Computed values

1. CsRuSe2 (C2/m): r2SCAN density 5.05 g/cm³, energy above competing phases 44 meV/atom, cohesive energy 3.74 eV/atom
2. Cs2O (R-3m): PBE density 3.93 g/cm³, energy above competing phases -123 meV/atom, cohesive energy 2.50 eV/atom [lab value: density = 4.65 g/cm³, cohesive energy = 2.58 eV per atom (heats of formation)]